| crystal | symmetry | theory | remark | energy of mixing from In4GaAs5 and Al4GaAs5 in the Cm structure [meV/atom] |
|---|---|---|---|---|
| ordered Al0.5In0.3Ga0.2As | Pm | HSE06 | doubtful: it includes the strain energy of another functional's geometry | 5.787 |